Calculated properties

monoclinic In2GeSiO7 [Cm], +4.5% shear deformation between [100] and [010] | HSE06@PBE | calculated lowest direct band-gap energy E_dir 4.251 eV